Calculated properties

Compound  Space group  Functional  Remark  Magnetic moment [μB/atom]
Li₂Cu₅Si₄O₁₄  P1̄, #2  r2SCAN+U  -  0.0
Cs2AgMnCl6  I4/mmm  HSE  -  0.4
SiAs₄Te₇  P3̄m1, #164  rev-vdW-DF2  -  0.0
VO(OH)2  C2/c  r2SCAN+U+rVV10  the magnetic order is undecided  0.2
HfAuGa  P-6m2  r²SCAN  -  0.0
Li₂Ni₃F₈  C2/m, #12  r2SCAN+U  the magnetic order is undecided  0.5
Y₃Ir  Pnma, #62  r²SCAN  -  0.0
Co2InGe  Fm-3m  r²SCAN  -  0.4
delafossite AgScO2  R-3m  r²SCAN  -  0.0
B1 scandium monoselenide  -  r²SCAN  -  0.0
CaLaCrMoO6  Pc  r2SCAN+U  -  0.1
NiRh2Se4  C2/m  r²SCAN  -  0.0
NbCoSn half-Heusler  -  r²SCAN  -  0.0
glaserite-type tripotassium sodium diselenate  P3̄m1, #164  r²SCAN  -  0.0
HfTiO₄ (hafnium titanate)  P2/c, #13  r²SCAN  -  0.0
Y₂TiWO₈  I4̄, #82  r²SCAN  -  0.0
LaAuO₂  P6₃/mmc, #194  r²SCAN  -  0.0
Cs₂PbO₂  P1̄, #2  r2SCAN+rVV10  -  0.0
KInF4  Cmcm  r²SCAN  -  0.0
Na₂CN₂ (sodium carbodiimide)  C2/m, #12  r²SCAN  -  0.0
ScAu₁₅  Im3̄m, #229  r²SCAN  -  0.0
Mg₂GeSiN₄  Pmn2₁, #31  r²SCAN  -  0.0
Ni₂V₄O₉  C2/c, #15  r2SCAN+U+rVV10  -  0.0
ZnIn₂SiAs₄  I4̄2m, #121  r²SCAN  -  0.0
Sr3Sc4O9  R3  r²SCAN  -  0.0
NaAlMo2O8  C2/c  r²SCAN  -  0.0
In₂BiSe  P3̄m1, #164  r2SCAN+rVV10  -  0.0
Cu2MoO4  Fddd  r2SCAN+U  -  0.0
Li4Fe7O12  P21  r2SCAN+U  -  0.0
TiIn  P4/mmm, #123  r²SCAN  -  0.0
NaCl-type zirconium monoboride  -  r²SCAN  -  0.0
MgHg₂Se₃  Imm2, #44  r2SCAN+U  -  0.0